DFT results

Formula; Symmetry; Theory; Remark; Result
MgCdZn2Te4; P3m1; DFT-PBEsol; -; "second-order elastic constant C13 27.45 GPa; second-order elastic constant C33 81.62 GPa; second-order elastic constant C44 13.30 GPa; Poisson's ratio νH in the Hill approximation 0.331; longitudinal wave speed cL in a polycrystal 3.518 km s⁻¹; transverse elastic wave velocity in the polycrystal 1.770 km s⁻¹"
Mn3N; P6_322, #182; MACE-MPA-0 (machine-learned potential); not the ground state; volume per atom 9.8 Å³ per atom
InZrAg; P63/mmc; DFT (LDA); -; volume per atom 19.2 Å³ per atom
BaSrAg2P2; P-3m1, #164; DFT-PBEsol; without LO-TO splitting; highest optical phonon frequency at Γ 240 1/cm
Ti2W2GeSi; P4mm; DFT-PBEsol; without LO-TO splitting; highest optical phonon frequency at Γ 385 1/cm
LaTi2Ir3; P4/mmm, #123; DFT-r2SCAN; -; volume per atom 17.2 Å³ per atom
Ga4AlAs4N; P1, #1; DFT-r2SCAN; -; "hole eff. mass (directional harmonic avg.) 0.188 m_e; Γ-point frequency of the computational cell's topmost phonon branch 615.5 1/cm; E_mix (ref. Ga4AlN5 and Ga4AlAs5, both I-4) 95.08 meV atom⁻¹"
In2Al5As5P2; R3m; PET-MAD-S 1.6 (machine-learned potential); -; volume per atom 23.7 Å³ per atom